{"compound": "VIr2Zn", "space_group": "P4/mmm", "system": "Ga substituting for Zn, 1 in 8", "method": "r2SCAN+SOC", "near-Fermi-level density of states (DOS, window half-width ≈ 0.4 eV) [states/eV per atom]": 0.703}
{"compound": "Ni2FeNb", "space_group": "I4/mmm, #139", "method": "PBEsol+DMFT", "maximum PM-phase persistent d-shell moment [μB]": 1.293, "maximum equal-time d-shell moment [μB]": 2.092}
{"compound": "In3NiRh2(10-10) surface", "space_group": "P-3m1, #164", "system": "7.8 Å slab", "method": "PET-OMat-S (machine-learned potential)", "E_surf [J/m²]": 1.1}
{"compound": "Ba2Ge6Te7Se", "space_group": "Cm, #8", "method": "DFT-PBEsol", "remark": "doubtful: the cell and its end members may not have kept one structure", "mixing energy relative to BaGe3Se4 and BaGe3Te4 in the Pm structure [meV per atom]": 13.54}
{"compound": "Hf2GeSb", "space_group": "R3m, #160", "system": "neutral nitrogen interstitial defect (N_i), calculated in a cell of 28 atoms", "method": "BEEF-vdW", "near-Fermi-level density of states (DOS, window half-width ≈ 0.4 eV) [states/eV per atom]": 0.461}
{"compound": "Al4CuIrRu2", "space_group": "P4/mmm, #123", "system": "gallium at the aluminum position (GaAl), 1-in-16 replacement", "method": "DFT-HSE06", "near-Fermi-level density of states (DOS, window half-width ≈ 0.4 eV) [states/eV per atom]": 0.195}
{"compound": "Au2RhSr8(110) surface", "space_group": "C2/m, #12", "system": "7.6 Å slab", "method": "DFT-r2SCAN", "mean nearest-neighbour distance [angstrom]": 2.948, "geometric slab thickness excluding atomic radii [angstrom]": 5.772, "minimum distance between any two atoms [angstrom]": 2.882}
{"compound": "Ge3Si(110) surface", "space_group": "I-42d, #122", "system": "11.9 Å thick hydrogen-passivated film", "method": "DFT-r2SCAN", "ionization potential [eV]": 4.5}